With LDA, we obtain for CdO7V2Zn (C2, monoclinic) ((001) plane strained biaxially by +1.5%) a lattice constant a of 6.672 Å, a lattice constant b of 8.749 Å, a lattice constant c of 4.857 Å, a density of 4.710 g/cm³, a mean distance to the nearest neighbour of 1.774 Å and a shortest distance from Zn to its first shell of neighbours of 2.048 Å. Calculations on GeSb2S2Te2 (R3m) (+1% biaxial strain in the (0001) plane) with rVV10 yield a lowest optical phonon at the zone centre (negative if imaginary) of 35.41 cm⁻¹. With r2SCAN, we obtain for CuRh (Cmmm, orthorhombic) (12 GPa) a density of states within about 0.2 eV of the Fermi level of 1.133 states/eV per atom and a mean Fermi velocity of 3.806 10⁵ m/s. With TPSS, we obtain for gamma-titanium monohydride (P42/mmc, tetragonal) a volume of 9.8 Å³/atom. With PET-OMat-S+D3(BJ) (machine-learned potential), we obtain for In3GaSe3S (P3m1) (+3% biaxial strain in the (0001) plane, other dimensions held) an energy relative to the unstrained cell of 13.76 meV/atom and a mean in-plane stress, positive in tension of 2.433 GPa. With LDA, we obtain for CdMg5Te6 (C2, monoclinic) a mean electron effective mass of 0.42 m_e. Calculations on GeHfSiZr (Pmm2, orthorhombic) with LDA yield a volume of 17.5 Å³/atom. Calculations on Ni6TaW (P-6m2, hexagonal) ((0001) plane strained biaxially by -1.6%) with EAM (force field) yield a volume of 11.5 Å³/atom. With PBE+D3(BJ), we obtain for NaAgSe (P4/nmm) a shear modulus (Hill average) of 18.79 GPa, a Young's modulus (Hill average) of 49.28 GPa, an elastic constant C11 of 74.88 GPa, an elastic constant C12 of 22.20 GPa, an elastic constant C13 of 31.21 GPa and an elastic constant C33 of 73.64 GPa. Calculations on BClLi4N2 (P4/mmm, tetragonal) with PBEsol yield a density of 1.238 g/cm³, a mean distance to the nearest neighbour of 1.872 Å, a lattice constant a of 4.186 Å, a lattice constant c of 7.812 Å and a mean distance from the Li site to its 2 nearest neighbours of 2.094 Å. With rev-vdW-DF2, we obtain for O6SnSr2Ti (Pmm2, orthorhombic) a calculated smallest direct gap of 2.845 eV. With rev-vdW-DF2, we obtain for InLiO (C2/m) a density of states within about 0.4 eV of the Fermi level of 0.137 states/eV per atom. Calculations on hexagonal zinc sulfide ((0001) plane strained biaxially by +1%) with Stillinger-Weber (force field) yield a lowest optical phonon at the zone centre (negative if imaginary) of 86.38 cm⁻¹. Calculations on NbW3S8 (P-6m2) with LDA yield a volume of 17.1 Å³/atom. With PBEsol, we obtain for Nb3O8V (Cmmm, orthorhombic) (remark: not the ground state; doubtful) a volume of 11.3 Å³/atom. Calculations on CoMo4Ru (R-3m, rhombohedral) with PET-OMat-S (machine-learned potential) yield a lowest optical phonon at the zone centre (negative if imaginary) of 71.97 cm⁻¹. With GLLB-SC, we obtain for water (P42nm, tetragonal) a mean electron effective mass of 0.50 m_e. Calculations on EuGd2O3 (Imm2, orthorhombic) (uniaxial strain ∥ [100]: +4.5%) with r2SCAN yield a net magnetic moment of 0.00 μB/atom. With SCAN, we obtain for O4SiSn (I-4, tetragonal) (remark: doubtful: it includes the strain energy of another functional's geometry) a formation energy of -2.22 eV/atom. Calculations on Mg3O4Zn (P3m1, trigonal) ((11-20) plane strained biaxially by +3%) with LDA (VWN) yield a calculated smallest direct gap of 1.946 eV. With PET-OMAD-S (machine-learned potential), we obtain for GeW2 (I4/mmm, tetragonal) a bulk modulus of 253 GPa. Calculations on BaSrTi2S6 (P-6m2) with PBE yield a density of states within about 0.2 eV of the Fermi level of 0.193 states/eV per atom. With PBE, we obtain for TiW (Cmmm, orthorhombic) ((010) plane strained biaxially by +2%) a lattice constant a of 3.236 Å, a lattice constant b of 4.458 Å, a lattice constant c of 4.575 Å, a density of 11.66 g/cm³, a mean distance to the nearest neighbour of 2.754 Å and a shortest distance from W to its first shell of neighbours of 2.754 Å. With LDA, we obtain for AlGa (Cm, monoclinic) (remark: doubtful: it includes the strain energy of another functional's geometry) a formation energy of 0.04 eV/atom.